Calculated properties

When FePdAl2 (space group No. 123) is calculated with r2SCAN, the bare intraband plasma frequency ħω_p is 3.98 eV, the minimum unscreened plasma energy over polarizations is 2.41 eV, the lowest plasmon excitation energy is 18.98 eV, the solar absorptance of an opaque sample is 48 %, the T_lum (film thickness 10 nm) is 23 % and the hyperbolic bandwidth is 0.00 eV.

When HfFeRhSn (space group No. 216) is calculated with r2SCAN, the plasma frequency is 2.93 eV, the rms electron group velocity at EF is 4.02 ×10⁵ m/s and the ρλ is 23.8 ×10⁻¹⁶ Ω m².